Computed values

[rev-vdW-DF2] α-cristobalite SiO2(101) with 4.9 single silanols per nm², band of the Hf-Cl stretch of Cl bonded to Hf (mixed with the Hf-O stretch of OH bonded to Hf and Sn; one mode per cell) at the reacting site after the step Sn-O-H* + HfCl4 → Sn-O-HfCl3* + HCl (earlier: SnCl4 binds at O-H and loses Cl as HCl, then H2O replaces the grafted group's Cl with OH, releasing HCl (three times)), 1.6 nm² cell (remark: such values missed their lab check in r2SCAN+rVV10; the product may have lower forms; less sure, as it couples to atoms that were held): ω_harm = 380 1/cm